Within DFT-r2SCAN, the (106) surface of MnFe5Al6 (space group P4/mmm) is found to have an E_surf of 1.61 J/m2.
A (102)-oriented surface of Y-Ir-Ga compound YIr2Ga2 (space group P4/nmm) was studied in DFT-r2SCAN, where its E_surf equals 1.62 J/m2.
A (201)-oriented surface of yttrium boride (YB4) (space group P4/mbm) was studied in DFT-r2SCAN, where its E_surf equals 2.15 J/m2.
Within DFT-r2SCAN, a (100)-oriented surface of Ag1 Al3 As2 Te2 (space group Fmm2) is found to have an E_surf of 0.48 J/m2.
Within DFT-r2SCAN, the (10-1) surface of CaGa2O4 (space group P21/c) is found to have an E_surf of 1.19 J/m2.
Within DFT-r2SCAN, a (112)-oriented surface of manganese iron silicide (MnFe6Si) (space group Cmmm) is found to have an E_surf of 2.45 J/m2.
A (101)-oriented surface of niobium tungsten boride (NbWB3) (space group Cmcm) was studied in DFT-r2SCAN, where its E_surf equals 2.31 J/m2.
A (10-1)-oriented surface of La1 Mg1 O6 Sr1 Ta1 (space group Pc) was studied in DFT-r2SCAN, where its E_surf equals 1.43 J/m2.
Within DFT-r2SCAN, a (301)-oriented surface of calcium palladium arsenide (CaPd2As) (space group Pnma) is found to have an E_surf of 0.91 J/m2.
A (20-1)-oriented surface of La1 O4 Y1 (space group P21/m) was studied in DFT-r2SCAN, where its E_surf equals 0.66 J/m2.
Within DFT-r2SCAN, a (001)-oriented surface of actinium gold oxide (Ac2AuO2) (space group I4/mmm) is found to have an E_surf of 0.65 J/m2.
A (001)-oriented surface of scandium hafnium nitride (ScHf4N4) (space group I4/m) was studied in DFT-r2SCAN, where its E_surf equals 1.65 J/m2.
Within DFT-r2SCAN, the (312) surface of Fe6IrSi (space group P4/mmm) is found to have an E_surf of 2.43 J/m2.
Within DFT-r2SCAN, a (10-10)-oriented surface of C1 Ga3 N3 Si1 (space group P3m1) (remark: may be polar) is found to have an E_surf of 2.11 J/m2.
Within DFT-PBEsol, a (111)-oriented surface of A15 V3Si (space group Pm-3n) is found to have an E_surf of 2.85 J/m2.
Within DFT-r2SCAN, a (10-1)-oriented surface of double perovskite Sr2MgUO6 is found to have an E_surf of 1.09 J/m2.
Within DFT-r2SCAN, a (11-24)-oriented surface of potassium zinc phosphide (KZnP) (space group P63/mmc) is found to have an E_surf of 0.52 J/m2.
Within DFT-r2SCAN, a (103)-oriented surface of scandium zirconium nitride (Sc2ZrN3) (space group Immm) is found to have an E_surf of 1.47 J/m2.
The (11-1) surface of Pb2CdTeO6 (space group C2/c) was studied in DFT-r2SCAN, where its E_surf equals 0.70 J/m2.
The (100) surface of Bi4O5Cl2 (space group P21/c) was studied in r²SCAN+rVV10, where its E_surf equals 0.29 J/m2.
Within r²SCAN+U, a (40-1)-oriented surface of cobalt niobium oxide (CoNbO4) (space group C2/m) (without spin polarization) is found to have an E_surf of 1.15 J/m2.
Within DFT-r2SCAN, a (11-21)-oriented surface of C1 Se2 Ti6 (space group P-62m) is found to have an E_surf of 1.44 J/m2.
Within DFT-r2SCAN, a (100)-oriented surface of Ba-Mg-Ag compound Ba5Mg4Ag4 (space group I4/m) (remark: perhaps lowered by a distortion) is found to have an E_surf of 0.50 J/m2.
Within r²SCAN+rVV10, a (100)-oriented surface of cesium niobium oxide (Cs4NbO4) (space group I-4) is found to have an E_surf of 0.08 J/m2.
Within r²SCAN+rVV10, a (001)-oriented surface of B2 O5 Pb2 (space group P1) is found to have an E_surf of 0.79 J/m2.
Within DFT-r2SCAN, a (11-22)-oriented surface of Y-Ga compound YGa2 (space group P6/mmm) is found to have an E_surf of 1.25 J/m2.
Within DFT-r2SCAN, a (10-11)-oriented surface of scandium tin oxide (Sc6Sn2O) (space group P-3m1) is found to have an E_surf of 1.26 J/m2.
Within DFT-r2SCAN, the (001) surface of Y2W2C3 (space group C2/m) is found to have an E_surf of 2.03 J/m2.
The (10-2) surface of Bi3FeO7 (space group P21) was studied in r²SCAN+U, where its E_surf equals 0.45 J/m2.
A (110)-oriented surface of Bi4 H2 O1 Sr8 (space group I4/mmm) was studied in DFT-r2SCAN, where its E_surf equals 0.59 J/m2.
A (211)-oriented surface of cobalt manganese telluride (CoMnTe) (space group F-43m) was studied in DFT-r2SCAN, where its E_surf equals 1.20 J/m2.
The (111) surface of BiO2 (space group C2/c) was studied in r²SCAN+rVV10 (remark: may be polar), where its E_surf equals 1.11 J/m2.